Calculated properties

Q: What does DFT-HSE06 give for a (110) slab of ScAgCuIn (F-43m, #216) (6.9-Å-thick slab)?
A: The work function φ is 4.18 eV.

Q: What does DFT-HSE06 give for a (001) slab of Ti5WRu6 (approximately 13 Å thick, {110} in cubic notation) (remark: doubtful: this k-mesh is coarse for a metal)?
A: The work function φ is 4.72 eV.